Crystal & Symmetry & Functional & Remark & Formation energy [eV per atom] \\
\hline
TaCo₂ & Fd3̄m & r2SCAN meta-GGA & doubtful: it includes the strain energy of another functional's geometry & -0.09 \\
C₂H₅N₃S₃ & Cc & rVV10 & - & -0.01 \\
RhCo₆ & C2/m & r2SCAN meta-GGA & doubtful: it includes the strain energy of another functional's geometry & 0.01 \\
Ti₂Nb₃Ru₅ & P4/mmm & DFT (PBEsol) & - & -0.41 \\
ZrV2Se6 & P-31m & DFT-LDA & doubtful: it includes the strain energy of another functional's geometry & -0.85 \\
Rh₇Au₂ & P3̄1m & DFT-LDA & - & 0.14 \\
Cd₃Dy & I4/mmm & r2SCAN meta-GGA & doubtful: it includes the strain energy of another functional's geometry & -0.21 \\
Lu3PBi2 & P-3m1 & DFT (PBEsol) & - & -0.99 \\
Mn₂CoPb & F4̄3m & PET-OMat-S (machine-learned potential) & - & 0.40 \\
Cu₁₀AlCo & P6̄2m & r2SCAN meta-GGA & - & 0.00 \\
In₆AlAs₅Sb₂ & R3m & GAM & doubtful: it includes the strain energy of another functional's geometry & 0.02 \\
Al₂B₂N₃As & Imm2 & r2SCAN+rVV10 & - & -0.56 \\